Computed values

crystal	space group	functional	remark	volume per atom [Å³/atom]
Zn2PbBi	Pm	MACE-MPA-0 (machine-learned potential)	doubtful	24.1